According to optB88-vdW//r2SCAN+rVV10, tricarbonyl(trimethylenemethane)ruthenium adsorbed on a full inhibitor layer of benzotriazole (bound by benzotriazole → C6H4N3* + ½ H2; 5.0 per nm²), less one molecule per cell, on TiN (100), bare (simulation cell cross-section 1.78 nm²) (remark: not checked against measurements) has a molecular E_ads, negative for exothermic adsorption of -0.56 eV.

According to optB88-vdW//r2SCAN+rVV10, MoOF4 adsorbed on amorphous HfO2 with 6.7 OH/nm² (simulation cell cross-section 1.19 nm²) (remark: not checked against measurements; includes a rearrangement of the surface; one patch of a glass that a learned potential made; the adsorbed molecule has a nearly broken bond) has a molecular E_ads, negative for exothermic adsorption of -2.20 eV.

At the rev-vdW-DF2//r2SCAN+rVV10 level, bis(ethylbenzene)molybdenum adsorbed on a full inhibitor layer of 3-hexyne (bound by hexyne → C6H9* + ½ H2; 3.4 per nm²) on W(110) (clean surface) (simulation cell cross-section 1.48 nm²) (remark: not checked against measurements; a structure isn't fully relaxed) shows a molecular E_ads, negative for exothermic adsorption of -0.76 eV.

At the r2SCAN+rVV10 level, HfI4 adsorbed on a full inhibitor layer of pyridine (bound by pyridine → pyridine*; 2.5 per nm²) on Ru(0001) (clean surface) (simulation cell cross-section 1.57 nm²) (remark: not checked against measurements) shows a molecular E_ads, negative for exothermic adsorption of -0.72 eV.

At the rev-vdW-DF2//r2SCAN+rVV10 level, MoO2Cl2 adsorbed on a full inhibitor layer of 3-hexyne (bound by hexyne + H* → C6H11*; 2.7 per nm²) on amorphous TiO2 with 4.1 OH/nm² (simulation cell cross-section 1.46 nm²) (remark: not checked against measurements; one patch of a glass that a learned potential made) shows a molecular E_ads, negative for exothermic adsorption of -0.54 eV.

At the rev-vdW-DF2//r2SCAN+rVV10 level, Si2Cl6 adsorbed on amorphous SiO2 with 4.1 OH/nm² (simulation cell cross-section 1.45 nm²) (remark: not checked against measurements; one patch of a glass that a learned potential made; the slab has a lower form) shows a molecular E_ads, negative for exothermic adsorption of -0.70 eV.

At the HSE06-D3(BJ)//r2SCAN+rVV10 level, dicarbonyl(methylcyclopentadienyl)(nitrosyl)molybdenum adsorbed on β-Si3N4(0001) with 6.0 OH and 6.0 NH per nm² (1.50 nm² cell) (remark: not checked against measurements; the slab has a lower form) shows a molecular E_ads, negative for exothermic adsorption of -0.82 eV.

According to ωB97M-V//r2SCAN+rVV10, MoO2Cl2 adsorbed on a full inhibitor layer of CF3COOH (bound by CF3COOH + OH* → C2O2F3* + H2O; 3.6 per nm²) on amorphous Al2O3 with 7.2 OH/nm² (simulation cell cross-section 1.11 nm²) (remark: not checked against measurements; one patch of a glass that a learned potential made; the slab has a lower form) has a molecular E_ads, negative for exothermic adsorption of -0.77 eV.

At the optB88-vdW//r2SCAN+rVV10 level, butanal adsorbed on Co(0001) (clean surface) (simulation cell cross-section 0.84 nm²) (remark: not checked against measurements) shows a molecular E_ads, negative for exothermic adsorption of -1.06 eV.

At the optB88-vdW//r2SCAN+rVV10 level, bis(tert-butylimido)bis(dimethylamido)molybdenum adsorbed on Pt(111) (clean surface) (simulation cell cross-section 1.07 nm²) (remark: not checked against measurements; its electronic state is in doubt) shows a molecular E_ads, negative for exothermic adsorption of -3.12 eV.

According to r2SCAN+rVV10, HfI4 adsorbed on hydroxylated monoclinic ZrO2(-111) with 4.5 bridging OH nm⁻² (simulation cell cross-section 1.33 nm²) (remark: not checked against measurements; includes a rearrangement of the surface) has a molecular E_ads, negative for exothermic adsorption of -3.29 eV.

At the r2SCAN+rVV10 level, MoO2Br2 adsorbed on Cu(111) (clean surface) (simulation cell cross-section 0.88 nm²) shows a molecular E_ads, negative for exothermic adsorption of -1.71 eV.